First-principles data

| crystal | functional | remark | 0 K thermochemical threshold energy [eV] |
|---|---|---|---|
| the gas-phase dissociative ionization e⁻ + MoO2Cl2(NHMe2) → MoO2Cl2 + HNMe2⁺ + 2 e⁻ | PBE0-D3(BJ)//ωB97X-D3(BJ) | not checked against measurements | 8.96 |
| gas-phase ion-pair formation e⁻ + ZnMe2(NHMe2) → ZnMe(NHMe2)⁺ + CH3⁻ + e⁻ | B2GP-PLYP-D3(BJ)//ωB97X-D3(BJ) | not checked against measurements | 7.84 |